an O vacancy in amorphous InGaZnO4 of low density (5.24 g/cm³), mean over sites by HSE06 (remark: a learned potential made the glass; not checked against measurements; the RPA puts such levels lower in energy) -> transition level ε(2+/0) measured down from the CBM 0.17 eV, E$_{CBM}$ − ε(+2/0), with any energy-lowering hop made in each charge state 0.07 eV